Within PBEsol on HSE06 geometries, a Nb-for-Hf substitution next to a La-for-Hf substitution in monoclinic hafnium dioxide (No. 14) (charge -1, spin 1/2, about C1 symmetry, nucleus: Hf with 7 O at 2.06 to 2.26 Å, 3.42 Å from the atom with the most spin) (remark: hardly checked against measurements for such a metal; the isotropic part lacks core polarization) is found to have an A_iso(¹⁷⁷Hf) of 9.80 MHz and a dipolar ¹⁷⁷Hf hyperfine coupling constant T (A∥ = a_iso + 2T) of 0.30 MHz.

Within PBEsol on HSE06 geometries, Al on Zr's site next to Ta on Hf's site in HfZrO4 (Pc) (polar orthorhombic phase, Hf and Zr in alternate (001) planes, charge -1, spin 1/2, about C1 symmetry, nucleus: Hf with 7 O at 2.09 to 2.32 Å, 3.42 Å from the atom with the most spin) (remark: hardly checked against measurements for such a metal; the isotropic part lacks core polarization) is found to have an A_iso(¹⁷⁷Hf) of 6.58 MHz and a dipolar ¹⁷⁷Hf hyperfine coupling constant T (A∥ = a_iso + 2T) of -0.59 MHz.

Within r2SCAN on HSE06 geometries, a N-for-O substitution next to an Al-for-Si substitution in HfSiO4 (hafnium orthosilicate) (No. 141) (charge +3, spin 1/2, about C1 symmetry, nucleus: Hf with 8 O at 2.00 to 2.41 Å, 3.29 Å from the atom with the most spin) (remark: the isotropic part lacks core polarization) is found to have an A_iso(¹⁷⁷Hf) of 22.7 MHz and a dipolar ¹⁷⁷Hf hyperfine coupling constant T (A∥ = a_iso + 2T) of 3.06 MHz.